- WSiO4 [#119], substitutional Al impurity at the W site, 1 out of 4: PBEsol calculated max. energy gap near E_F 2.189 eV, calculated highest occupied to lowest unoccupied eigenvalue gap 0.403 eV